Computed values

Compound	Space group	Case	Method	Remark	Result
Fm-3m Rh(100) on Fm-3m NaCl(100)	-	-	r²SCAN+rVV10	-	minimum distance across the interface d_min 2.64 Å; interfacial dipole 1.95 eV
P-3m1 PtSe2(0001) on Fm-3m Na2Te(111)	-	-	r²SCAN+rVV10	-	minimum distance across the interface d_min 2.93 Å; interfacial dipole 0.895 eV
2D heterostructure TiNBr/In2Se3-oct	-	-	r²SCAN+rVV10	-	binding energy per unit area 11.2 meV/Å²; vertical distance between the layers 3.48 Å; interfacial dipole -0.0420 eV
Co2FeAl(100) on BaSnO3(100)	-	-	r²SCAN+rVV10	this method failed a lab check: work of separation	ideal work of separation (W_sep) 3.08 J m⁻²
amorphous Ta0.7Si0.3O2.35/GaN	-	-	r²SCAN with hybrid band edges	a learned potential made the glass	hole tunneling barrier 1.58 eV
NdMg2(111) on BAs(111)B, lattice match 2	-	-	r²SCAN+rVV10	-	minimum distance across the interface d_min 2.14 Å; interfacial dipole -1.46 eV
Sb2S3(100) covered by CaCN2(01-12)	-	-	r²SCAN+rVV10 with HSE06 band edges	-	band offset VBM(CaCN2) − VBM(Sb2S3) -0.277 eV; band offset CBM(CaCN2) − CBM(Sb2S3) 2.79 eV
I4/mcm TlInTe2(100) on I4/mcm KInTe2(100)	-	-	r²SCAN+rVV10 with HSE06 band edges	-	band offset VBM(TlInTe2) − VBM(KInTe2) 0.594 eV; band offset CBM(TlInTe2) − CBM(KInTe2) -0.103 eV
Rh3InSn	R-3m, #166	partner: GaN(10-10)	r²SCAN+rVV10	-	work of adhesion to the GaN(10−10) surface from r2SCAN with the rVV10 van der Waals correction 2.22 J m⁻²
interface between Co(0001) and rutile-structured GeO2(110)	-	-	r²SCAN+rVV10	-	interface distance d_int 1.93 Å
Ti(10-11) on cubic CdS(110)	-	-	r²SCAN+rVV10	this method failed a lab check: work of separation	ideal work of separation (W_sep) 2.69 J m⁻²
NaSc6Bi3	P4mm, #99	-	r²SCAN+rVV10	the magnetic order is undecided	maximum atomic magnetic moment μ_max 0.64 μ_B; magnetic polarization J 0.00 T; abs((N_↑ − N_↓)/(N_↑ + N_↓)) at E_F 0.00 %; E(lowest non-FM order) − E(FM) -4.2 meV per magnetic atom